First-principles data

HSE06 gives trigonal InGa4AlN6 (indium gallium aluminum nitride) (P3) a calculated band-gap energy of 3.02 eV. PBE0 gives neutral Li in an interstitial position (Li_i) in orthorhombic RbAsO2 (Pbcm) (32-atom host supercell) a calculated widest DOS gap near the Fermi level EF of 3.614 eV, a calculated energy gap between occupied and unoccupied states of 1.528 eV, a total spin moment per cell of 1 μ_B and a largest single-site spin moment (m_max) of 0.155 μ_B. PBEsol gives tetragonal Ba-Mg-Ga compound BaMgGa (P4/nmm) an electronic density of states near the Fermi level (within about 0.4 eV) of 0.753 states/eV per atom. HISS predicts that the (10-10) facet of rhombohedral VMoF6 (vanadium molybdenum fluoride) (R-3) (4.5 Å thick film) has a largest single-site spin moment (m_max) of 2.007 μ_B. r2SCAN predicts that the (010) facet of orthorhombic Na4TlI5 (sodium thallium iodide) (Immm) (6.6 Å thick film) has a surface energy γ of 0.10 J m-2. PBEsol predicts that a neutral H interstitial in TiTa3O6 (R-3) (40-atom cell, from the pure elements) has a ΔEf of -0.32 eV. r2SCAN predicts that hexagonal Sc-Ir-Ga compound ScIrGa (P-62m) has a volume per atom of 17.0 A^3/atom. PBEsol+DMFT predicts that a neutral O vacancy (V_O) (site 3 of 3) in monoclinic KCrC4H4O10 (C2/m) (40-atom host supercell) has a maximum long-time d-shell magnetic moment in the paramagnetic phase of 2.991 μ_B and a maximum equal-time d-shell moment of 3.135 μ_B. r2SCAN gives a neutral Nb-on-Mo antisite in Nb4MoSi3 (C2/c) (32-atom cell) an average nearest-neighbor outward relaxation at the defect site of 0.029 Å and a maximum host-atom displacement of 0.042 Å. HSE06 predicts that MgCd2ZnTeS3 (Cm) has a ΔEf of -0.87 eV atom⁻¹. r2SCAN predicts that Cl on the S site (Cl_S) (site 4 of 5) in rhombohedral Zn5MgS5Se (R3m) (1/20 substitution) has an a-axis lattice constant of 3.889 Å, a cell length c of 57.34 Å, a doped-site bond distance d_avg, averaged over the 4 nearest neighbours of 2.638 Å and a change in cell volume per atom of 1.337 %. HSE06 gives a sheet of Sn2HfS3Se3 (remark: doubtful) an E_vac − E_CBM of 5.26 eV. PBEsol predicts that the tetragonal Mn-Fe-Ni compound Mn3Fe3Ni4(110) surface (P4/mmm) (5.2 Å thick film) has an average nearest-neighbor distance of 2.420 Å, a film thickness t from the outermost nuclear positions of 4.147 Å and a min. internuclear distance of 2.341 Å. WC gives S substituting for O in CaLa2O4 (Fd-3m) (1 in 32) (remark: doubtful: it includes the strain energy of another functional's geometry) a substitutional energy of 2.33 eV. HISS gives a neutral Cr vacancy (Vac_Cr) (next to 8 Cr) in tetragonal V-Cr compound VCr3 (P4/mmm) (32-atom host supercell) an electronic density of states near the Fermi level (within about 0.4 eV) of 0.452 states/eV per atom. r2SCAN predicts that a (11-20) film of Zr-Zn-Ga-Al compound Zr2Zn2GaAl (thickness ≈ 8 Å) has a work function φ of 4.47 eV.